Formula & Space group & Case & Theory & Remark & Result \\
\hline
cubic ruthenium (Ru) & Fm$\bar{3}$m, cubic & Re_Ru at the (111) intrinsic stacking fault & r2SCAN (VASP) & this method missed its lab check & Δγ per 1% of sites (dilute random solution estimate) -4.0 mJ/m² \\
cubic copper (Cu) & Fm$\bar{3}$m, cubic & Os_Cu at the (111) extrinsic stacking fault & r2SCAN meta-GGA & this method missed its lab check & Δγ per 1% of sites (dilute random solution estimate) 3.8 mJ/m² \\
Zr & P63/mmc & In on Zr's site at the I2 stacking fault on (0001) & r2SCAN meta-GGA & this method missed its lab check & Δγ per 1% of sites (dilute random solution estimate) -17.5 mJ/m² \\
Pt & Fm-3m & Fe on Pt's site at the intrinsic stacking fault on (111) & r2SCAN meta-GGA & this method missed its lab check; this method probably overstates the magnetism & Δγ per 1% of sites (dilute random solution estimate) -3.5 mJ/m² \\
hexagonal titanium (Ti) & P6$_{3}$/mmc, hexagonal & Mn substituting for Ti at the I2 intrinsic stacking fault on (0001) & r2SCAN meta-GGA & this method missed its lab check; this method probably overstates the magnetism & Δγ per 1% of sites (dilute random solution estimate) -12.3 mJ/m² \\
cubic gold (Au) & Fm$\bar{3}$m, cubic & W_Au at the (111) intrinsic stacking fault & r2SCAN meta-GGA & this method missed its lab check & Δγ per 1% of sites (dilute random solution estimate) 6.4 mJ/m² \\
cubic aluminum (Al) & Fm$\bar{3}$m, cubic & Mg_Al at the (111) intrinsic stacking fault & r2SCAN (VASP) & this method missed its lab check & Δγ per 1% of sites (dilute random solution estimate) -1.7 mJ/m² \\
cubic rhodium (Rh) & Fm$\bar{3}$m, cubic & Au_Rh at the (111) CTB & r2SCAN meta-GGA & this method missed its lab check & Δγ per 1% of sites (dilute random solution estimate) 1.7 mJ/m² \\
cubic scandium trialuminide (Al$_{3}$Sc) & Pm$\bar{3}$m, cubic & Mo_Sc at the (111) CTB, a mirror twin & r2SCAN (VASP) & not checked against measurements; the reference site may not be converged; no larger than its uncertainty & change in the fault energy per 1% of sites (of the Sc sites, estimated for a dilute random solution) -0.1 mJ/m² \\